First-principles data

| Crystal | Case | Functional | Remark | Result |
|---|---|---|---|---|
| oxidative reaction of CH3C(O)OOH with the Ge–Ge linkage of GeF3–GeH3 (a molecular model of germanium) in aqueous medium | 3 additional explicit water molecules, 1 M etchant, stepwise oxidation | ωB97M-V/SMD//B3LYP-D4 | this method missed its lab check; no saddle was found, so a constrained structure stands in for it | Gibbs energy of the third transition state relative to the separated reactants (Ge-O forms, 25 °C) 11.9 kJ/mol |
| Si-H bond breaking by aqueous OH⁻ etchant on silicon (SiH(SiH3)2-H cluster model) | with 4 extra explicit water molecules and 1 M etchant, via an associative route | DLPNO-CCSD(T)/CBS//B3LYP-D4 plus ωB97M-V/SMD solvation | this method missed its lab check; in ωB97M-V/SMD it lies below a neighboring minimum, so is no barrier from that side | Gibbs energy of the third transition state relative to the separated reactants (H transfer, 25 °C) 62.4 kJ/mol |
| the aqueous cleavage of the Si-O bond of SiF3-OSO2OH (a cluster model of SiO2 in sulfuric acid) by water (helped by H3PO4) | 3 further explicit waters, etchant at 1 mol/L, associative path | PBE0-D3(BJ)/SMD//B3LYP-D4 | this method missed its lab check; in ωB97M-V/SMD it lies below a neighboring minimum, so is no barrier from that side | Gibbs energy of the third transition state relative to the separated reactants (H transfer, 25 °C) -51.2 kJ/mol |
| the aqueous cleavage of the Si-Si bond of Si(SiH3)2(OH)-SiH3 (a cluster model of silicon) by two HF | 3 further explicit waters, etchant at 1 mol/L, its parts already together, associative path | ωB97M-V/C-PCM//B3LYP-D4 | this method missed its lab check; in ωB97M-V/SMD it lies below a neighboring minimum, so is no barrier from that side | Gibbs energy of the third transition state relative to the separated reactants (2 H transfers, 25 °C) 97.5 kJ/mol |
| bond-cleaving attack of water, assisted by F⁻, on the Si–N bond of the Si3N4 cluster model Si(NH2)3-NHSiH3 in the aqueous phase | with 3 extra explicit water molecules and 1 M etchant, via an associative route | ωB97M-V/C-PCM//B3LYP-D4 | this method missed its lab check; in ωB97M-V/SMD it lies below a neighboring minimum, so is no barrier from that side | Gibbs energy of the third transition state relative to the separated reactants (H transfer, 25 °C) 60.2 kJ/mol; Gibbs energy of the fourth transition state relative to the separated reactants (Si-N breaks, 25 °C) 54.3 kJ/mol |
| the aqueous cleavage of the Si-N bond of Si(NH2)(OH)2-N(SiH3)2 (a cluster model of silicon nitride) by HF2⁻ | 3 further explicit waters, etchant at 1 mol/L, associative path | ωB97M-V/SMD//B3LYP-D4 | this method missed its lab check; in ωB97M-V/SMD it lies below a neighboring minimum, so is no barrier from that side | Gibbs energy of the third transition state relative to the separated reactants (H transfer, 25 °C) 29.1 kJ/mol |
| aqueous oxidation of the Si-P bond of SiH2(OH)-PH2 (a cluster model of phosphorus-doped silicon) by peracetic acid | 3 additional explicit water molecules, 1 M etchant, stepwise oxidation | LC-ωPBE-D3(BJ)/SMD//B3LYP-D4 | this method missed its lab check; no saddle was found, so a constrained structure stands in for it | Gibbs energy of the third transition state relative to the separated reactants (Si-O breaks and H transfer, 25 °C) -279.2 kJ/mol |
| aqueous W-O scission with HCl as the etching species (WO2(OH)-OWO2OH cluster for WO3) | 1 M pre-complexed etchant, +3 explicit H2O, new metal-ligand bond forms first | PBE0-D3(BJ)/SMD//B3LYP-D4 | this method missed its lab check; no saddle was found, so a constrained structure stands in for it; in ωB97M-V/SMD it lies below a neighboring minimum, so is no barrier from that side; includes the metal's uptake of water; the metal may hold too few waters; forms with a further bridge, which can be much lower, were left out | Gibbs energy of the third transition state relative to the separated reactants (W-O breaks, 25 °C) 15.2 kJ/mol |
| HF attack on Si(OH)3-CH2SiH3 (a cluster representing SiC or SiCO) in water leading to Si–C cleavage | explicit solvation by 3 extra waters, 1 molar etchant, dissociative channel | PBE0-D3(BJ)/SMD//B3LYP-D4 | this method missed its lab check; no saddle was found, so a constrained structure stands in for it | Gibbs energy of the third transition state relative to the separated reactants (Si-F forms and 3 H transfers, 25 °C) 140.0 kJ/mol |
| the aqueous cleavage of the Si-N bond of Si(NH2)F2-NHSiH3 (a cluster model of silicon nitride) by HF2⁻ | 3 further explicit waters, etchant at 1 mol/L, associative path | PBE0-D3(BJ)/SMD//B3LYP-D4 | this method missed its lab check; no saddle was found, so a constrained structure stands in for it | Gibbs energy of the third transition state relative to the separated reactants (Si-N breaks, 25 °C) 23.2 kJ/mol |
| aqueous cleavage of the Si-O bond of Si(OH)2-O in the ring Si(OH)2O(SiH2O)3 (a cluster model of SiO2) by H3PO4 | with 3 extra explicit water molecules and 1 M etchant, via an associative route | ωB97M-V/SMD//B3LYP-D4 | this method missed its lab check; in ωB97M-V/SMD it lies below a neighboring minimum, so is no barrier from that side | Gibbs energy of the third transition state relative to the separated reactants (Si-O breaks, 25 °C) 59.1 kJ/mol |
| aqueous cleavage of the In-O bond of In(OH)2(H2O)-OZn(OH)(H2O)2 (a cluster model of an oxide of In, Ga, Zn or Sn, such as IGZO or ITO) by HF with H3O⁺ | 1 M pre-complexed etchant, +3 explicit H2O, new metal-ligand bond forms first | ωB97M-V/C-PCM//B3LYP-D4 | this method missed its lab check; in ωB97M-V/SMD it lies below a neighboring minimum, so is no barrier from that side; includes the metal's uptake of water; the metal may hold too few waters; forms with a further bridge, which can be much lower, were left out | Gibbs energy of the third transition state relative to the separated reactants (In-O breaks, 25 °C) -99.5 kJ/mol |
| the aqueous cleavage of the Si-O bond of SiH3-OH by HF | 3 further explicit waters, etchant at 1 mol/L, associative path | r2SCAN-D4/SMD//B3LYP-D4 | this method missed its lab check; no saddle was found, so a constrained structure stands in for it | Gibbs energy of the third transition state relative to the separated reactants (Si-O breaks, 25 °C) 14.3 kJ/mol |
| aqueous acid attack by H3O⁺ on cluster-modeled SiO2 (Si(OSiH3)F2-OSiH3) with hydrolytic Si-O bond rupture | with 3 extra explicit water molecules and 1 M etchant, via an associative route | DLPNO-CCSD(T)/CBS//B3LYP-D4 plus ωB97M-V/SMD solvation | this method missed its lab check; probably too high, as the hydronium must stay beside the bond | Gibbs energy of the third transition state relative to the separated reactants (H transfer, 25 °C) 87.7 kJ/mol; Gibbs energy of the fourth intermediate relative to the separated reactants (adduct, 25 °C) 86.4 kJ/mol; Gibbs energy of the fifth intermediate relative to the separated reactants (adduct, 25 °C) 83.7 kJ/mol; Gibbs energy of the fourth transition state relative to the separated reactants (Si-O breaks, 25 °C) 90.6 kJ/mol; Gibbs energy of the product complex relative to the separated reactants (25 °C) 60.3 kJ/mol |
| cleavage of the Si–N bond by aqueous OH⁻ in the Si(OH)3-NHCH3 cluster model of SiCN | with 3 extra explicit water molecules and 1 M etchant, via an associative route | r2SCAN-D4/SMD//B3LYP-D4 | this method missed its lab check; in ωB97M-V/SMD it lies below a neighboring minimum, so is no barrier from that side | Gibbs energy of the third transition state relative to the separated reactants (H transfer, 25 °C) -11.0 kJ/mol |
| reaction of the F⁻ anion with the silicon nitride model compound Si(NH2)F2-N(SiH3)2 to break the Si–N bond under aqueous conditions | with 3 extra explicit water molecules and 1 M etchant, via an associative route | DLPNO-CCSD(T)/CBS//B3LYP-D4 plus ωB97M-V/SMD solvation | this method missed its lab check; in ωB97M-V/SMD it lies below a neighboring minimum, so is no barrier from that side | Gibbs energy of the third transition state relative to the separated reactants (H transfer, 25 °C) 26.1 kJ/mol |
| Si(NHSiH3)(NH2)2-NHSiH3 + H2O reaction in aqueous solution (Si–N cleavage, silicon nitride cluster model) | extra explicit H2O: 3, medium: pure water, mechanism: associative | ωB97M-V/SMD//B3LYP-D4 | this method missed its lab check; in ωB97M-V/SMD it lies below a neighboring minimum, so is no barrier from that side | Gibbs energy of the third transition state relative to the separated reactants (H transfer, 25 °C) 32.6 kJ/mol; Gibbs energy of the fourth transition state relative to the separated reactants (Si-N breaks, 25 °C) 16.2 kJ/mol |
| Si–O bond cleavage in SiF3-OSi(OH)2F (a cluster model of SiO2) by HF together with H3O⁺ in aqueous solution | with 3 extra water molecules treated explicitly, 1 mol L⁻¹ preassembled etchant, via an associative pathway | LC-ωPBE-D3(BJ)/SMD//B3LYP-D4 | this method missed its lab check; in ωB97M-V/SMD it lies below a neighboring minimum, so is no barrier from that side | Gibbs energy of the third transition state relative to the separated reactants (H transfer, 25 °C) 21.1 kJ/mol; Gibbs energy of the fourth transition state relative to the separated reactants (Si-O breaks, 25 °C) 38.3 kJ/mol |
| the aqueous cleavage of the Si-C bond of Si(OH)3-C(SiH3)3 (a cluster model of SiC or SiCO) by HF2⁻ | 3 further explicit waters, etchant at 1 mol/L, associative path | ωB97M-V/C-PCM//B3LYP-D4 | this method missed its lab check; in ωB97M-V/SMD it lies below a neighboring minimum, so is no barrier from that side | Gibbs energy of the third transition state relative to the separated reactants (3 H transfers, 25 °C) 56.6 kJ/mol |
| GeF3-GeH3 + H2O2 reaction in water (Ge–Ge bond oxidation, Ge cluster model) | 3 additional explicit water molecules, 1 M etchant, stepwise oxidation | LC-ωPBE-D3(BJ)/SMD//B3LYP-D4 | this method missed its lab check; no saddle was found, so a constrained structure stands in for it | Gibbs energy of the third transition state relative to the separated reactants (Ge-O breaks and H transfer, 25 °C) 68.2 kJ/mol |
| Sn–O bond cleavage by H3PO4 in the tin silicate cluster model Sn(OH)3-OSi(OH)3 in aqueous solution | pathway with the entering group first bound to the metal, at 1 M etchant with 3 more explicit waters | ωB97M-V/SMD//B3LYP-D4 | this method missed its lab check; the vibrations don't confirm a saddle; includes the metal's uptake of water; the metal may hold too few waters; forms with a further bridge, which can be much lower, were left out | Gibbs energy of the third transition state relative to the separated reactants (Sn-O breaks, 25 °C) -19.4 kJ/mol |
| aqueous Ga-P scission with HF as the etching species (Ga(OH)2(H2O)-PH2 cluster for GaP) | 1 further explicit water, etchant at 1 mol/L, a path on which the metal first binds the new group | ωB97M-V/C-PCM//B3LYP-D4 | this method missed its lab check; in ωB97M-V/SMD it lies below a neighboring minimum, so is no barrier from that side; includes the metal's uptake of water; the metal may hold too few waters | Gibbs energy of the third transition state relative to the separated reactants (Ga-P breaks, 25 °C) -19.3 kJ/mol |
| Si-N bond breaking in silicon nitride (modeled by the cluster Si(OH)3-N(SiH3)2) by H2O with assistance from 1,2-ethanediamine in aqueous solution | with 3 extra explicit water molecules and 1 M etchant, via an associative route | ωB97M-V/SMD//B3LYP-D4 | this method missed its lab check; in ωB97M-V/SMD it lies below a neighboring minimum, so is no barrier from that side | Gibbs energy of the third transition state relative to the separated reactants (Si-N breaks and H transfer, 25 °C) 47.5 kJ/mol |
| aqueous Si-O scission with H2SO4 as the etching species (Si(OH)3-OSi(OH)3 cluster for SiO2) | with 3 extra water molecules treated explicitly, 1 mol L⁻¹ preassembled etchant, via an associative pathway | r2SCAN-D4/SMD//B3LYP-D4 | this method missed its lab check; in ωB97M-V/SMD it lies below a neighboring minimum, so is no barrier from that side | Gibbs energy of the third transition state relative to the separated reactants (Si-O breaks, 25 °C) 54.8 kJ/mol |
| cleavage of the Y–O bond by aqueous HF2⁻ in the YF2(H2O)-OY(OH)2(H2O) cluster model of Y2O3 | pathway with the entering group first bound to the metal, at 1 M etchant with 3 more explicit waters | ωB97M-V/SMD//B3LYP-D4 | this method missed its lab check; in ωB97M-V/SMD it lies below a neighboring minimum, so is no barrier from that side; includes the metal's uptake of water; the metal may hold too few waters; forms with a further bridge, which can be much lower, were left out | Gibbs energy of the third transition state relative to the separated reactants (Y-O breaks, 25 °C) -104.2 kJ/mol |
| the aqueous cleavage of the Si-N bond of Si(NH2)2F-NHSiH3 (a cluster model of silicon nitride) by H2O2 (keeping its O-O bond) | 3 further explicit waters, etchant at 1 mol/L, associative path | ωB97M-V/C-PCM//B3LYP-D4 | this method missed its lab check; in ωB97M-V/SMD it lies below a neighboring minimum, so is no barrier from that side | Gibbs energy of the third transition state relative to the separated reactants (2 H transfers, 25 °C) 55.8 kJ/mol; Gibbs energy of the fourth transition state relative to the separated reactants (H transfer, 25 °C) -0.9 kJ/mol; Gibbs energy of the sixth transition state relative to the separated reactants (H transfer, 25 °C) -1.1 kJ/mol |
| bond-cleaving attack of water, assisted by F⁻, on the Si–N bond of the Si3N4 cluster model Si(NHSiH3)2F-NHSiH3 in the aqueous phase | with 3 extra explicit water molecules and 1 M etchant, via an associative route | LC-ωPBE-D3(BJ)/SMD//B3LYP-D4 | this method missed its lab check; in ωB97M-V/SMD it lies below a neighboring minimum, so is no barrier from that side | Gibbs energy of the third transition state relative to the separated reactants (Si-N breaks, 25 °C) 24.6 kJ/mol |
| aqueous-phase Si–O bond scission in the SiO2 model cluster Si(OSiH3)2(OH)-OSiH3 by H2O with the assistance of F⁻ | with 3 extra explicit water molecules and 1 M etchant, via an associative route | r2SCAN-D4/SMD//B3LYP-D4 | this method missed its lab check; in ωB97M-V/SMD it lies below a neighboring minimum, so is no barrier from that side | Gibbs energy of the third transition state relative to the separated reactants (H transfer, 25 °C) 51.3 kJ/mol |
| the aqueous cleavage of the Si-O bond of Si(OH)2F-OSiH3 (a cluster model of SiO2) by water (helped by H2SO4) | 3 further explicit waters, etchant at 1 mol/L, its parts already together, associative path | LC-ωPBE-D3(BJ)/SMD//B3LYP-D4 | this method missed its lab check; in ωB97M-V/SMD it lies below a neighboring minimum, so is no barrier from that side | Gibbs energy of the third transition state relative to the separated reactants (H transfer, 25 °C) 54.5 kJ/mol |
| the aqueous cleavage of the Si-O bond of Si(OH)F2-OSiH3 (a cluster model of SiO2) by two HF | 3 further explicit waters, etchant at 1 mol/L, its parts already together, associative path | ωB97M-V/C-PCM//B3LYP-D4 | this method missed its lab check; in ωB97M-V/SMD it lies below a neighboring minimum, so is no barrier from that side | Gibbs energy of the third transition state relative to the separated reactants (4 H transfers, 25 °C) 35.7 kJ/mol; Gibbs energy of the fifth transition state relative to the separated reactants (H transfer, 25 °C) 8.6 kJ/mol |
| acidic Si–C hydrolysis (cluster: SiF3-CH3, model for: low-k SiCOH, etchant: aq. H3O⁺) | with 3 extra explicit water molecules and 1 M etchant, via an associative route | r2SCAN-D4/SMD//B3LYP-D4 | this method missed its lab check; in ωB97M-V/SMD it lies below a neighboring minimum, so is no barrier from that side; probably too high, as the hydronium must stay beside the bond | Gibbs energy of the third transition state relative to the separated reactants (Si-O breaks, 25 °C) 93.2 kJ/mol |
| the aqueous cleavage of the Si-O bond of Si(OH)2F-OSiH3 (a cluster model of SiO2) by water (helped by acetic acid) | 3 further explicit waters, etchant at 1 mol/L, associative path | r2SCAN-D4/SMD//B3LYP-D4 | this method missed its lab check; in ωB97M-V/SMD it lies below a neighboring minimum, so is no barrier from that side | Gibbs energy of the third transition state relative to the separated reactants (H transfer, 25 °C) 40.1 kJ/mol |